Task: estimate the phonons alone in PBEsol, at 300 K result for AlY₃ (space group P6₃/mmc).
Answer: electron mean free path λ (300 K) 1.9 nm